Ti$_{3}$CrCo$_{2}$ in Cmmm | r2SCAN | average spin moment per Cr atom including induced moments: 1.03 μ_B | average spin moment per Co atom including induced moments: 1.16 μ_B
TbPtSb in F-43m, O on the Sb site | HSE06 (remark: further charges may be stable; 4f levels left out) | (0/-1) defect level above the top of the valence band: 0.29 eV | (0/-1) defect level below the bottom of the conduction band: 0.52 eV
4H-SiC(000-1)/LaIr$_{5}$ interface | r²SCAN with HSE06 band edges (remark: this method failed its lab check) | electron Schottky barrier: 0.99 eV
KNaPdTe$_{2}$ in Cmc2$_{1}$ | r²SCAN+rVV10 shifted to the HSE06 gap | direct contribution to the absorption coefficient at 589 nm: 20 per μm
Cu$_{2}$HgGeSe$_{2}$S$_{2}$ in C2 | r2SCAN | main component V$_{zz}$ of the EFG tensor at Hg: 9.89 ×10²¹ V/m² | η of the EFG at Hg: 0.07
Ba$_{2}$SrIn in P4/mmm | r2SCAN | net magnetization: 0.0 Bohr magnetons per atom
YIr$_{2}$Ge$_{2}$ in I4/mmm | r2SCAN | main component V$_{zz}$ of the EFG tensor at Ir: -3.90 ×10²¹ V/m² | η of the EFG at Ir: 0.00 | unsigned quadrupole coupling constant (QCC) of Ir: 77.0 MHz | highest-frequency Ir NQR line: 38.5 MHz
Bi$_{4}$SnTe$_{7}$ in P-3m1, conduction-band electrons | HSE06 + spin-orbit coupling | S (600 K, doping 1e+18 cm⁻³): 11 μV/K | S (600 K, doping 1e+19 cm⁻³): -28 μV/K